Simulation summary

Crystal	Case	Functional	Remark	Quadrupole coupling C_Q of ⁷¹Ga [MHz]	Field-gradient asymmetry η
low-density a-InGaZnO4 (ρ = 5.24 g/cm³)	Ga atom (bonded to 4 O; 2.19 Å from the defect) at an O vacancy (charge +2; the missing O was bonded to 1 Ga and 2 Zn; nearest metals Zn at 1.9 Å, Zn at 2.0 Å, Ga at 2.2 Å, Zn at 3.3 Å and Ga at 3.5 Å)	r2SCAN meta-GGA	such values missed their lab check; a learned potential made the glass	30.4	0.42